Computed values

crystal & system & method & remark & binding energy (positive if bound) relative to interstitial H 5.5 Å into the amorphous InGa₃Zn₂O₈, Fermi level at the VBM of amorphous InGa₃Zn₂O₈ [eV] & H binding energy relative to interstitial H 5.5 Å into a-InGa₃Zn₂O₈, positive if bound, E_F at the CBM of a-InGa₃Zn₂O₈ [eV] \\
\hline
tungsten on the gallium site with added hydrogen near the interface of a-Al₂O₃ on a-InGa₃Zn₂O₈ & 6.3 Å into the amorphous InGa3Zn2O8 from interface 1 & HSE & one site in one model; includes a wider rearrangement of the stack; an unsure charge correction; not checked against measurements & 0.94 & 0.71 \\